Formula & Case & Method & Remark & Result \\
\hline
Cr at the coincidence interface of Ir(111) with Ti-terminated TiN(111) & one solute atom per 1.02 nm², matched at 16:13 surface cells, rotated by 13.9°, TiN strained by 0.8% and 0.8% & r2SCAN & not checked against measurements; an idealized interface, with no sites tried inside the TiN; the conductor would break within itself first & solute free-surface segregation energy, Ir fracture surface vs bulk Ir substitutional site (negative if favourable) -0.23 eV \\
Zr at the Ir/SiO$_2$ coincidence phase boundary, (111) plane of Ir against the O-terminated (0001) plane of α-quartz SiO$_2$ & area per solute 0.83 nm², supercell with 13:4 surface cells, rotation angle 13.9°, in-plane strains in SiO$_2$ of -0.4% and -0.4% & r2SCAN & not checked against measurements; an idealized interface, with no sites tried inside the SiO2; the partner has distorted; may depend strongly on the coverage; the fracture surfaces are metastable; the bare oxygen-rich face may have a lower form & solute free-surface segregation energy, Ir fracture surface vs bulk Ir substitutional site (negative if favourable) -0.76 eV \\
Co segregated at the Σ3 (112)[1$\bar{1}$0] symmetric tilt grain boundary in fcc Ir & solute coverage of one atom per 0.72 nm² & r2SCAN & not checked against measurements & solute segregation energy at the fracture surface, lowest-energy site of both surfaces, relative to a substitutional site in bulk Ir (negative means attraction to the surface) -0.37 eV \\